transition-state theory on HSE06-D3(BJ)//r²SCAN+rVV10 gives the reaction [C6H4N3]* + Mo(CO)6 → [C6H4N3]Mo(CO)5* + CO at a full inhibitor layer of benzotriazole (bound by benzotriazole + OH* → C6H4N3* + H2O; 2.1 per nm²) on amorphous SiO2 film surface with an areal OH density of 4.1/nm² (surface cell area 1.45 nm², p = 10 Pa) (remark: not checked against measurements; an unconfirmed saddle; one patch of a glass that a learned potential made; the slab has a lower form; with estimated vibrations) a log10 of the site-normalized net reaction rate in s⁻¹ at 150 °C, with competing channels neglected of -10.7, a log10 of the site-normalized net reaction rate in s⁻¹ at 250 °C, with competing channels neglected of -8.7 and a log10 of the site-normalized net reaction rate in s⁻¹ at 350 °C, with competing channels neglected of -7.3.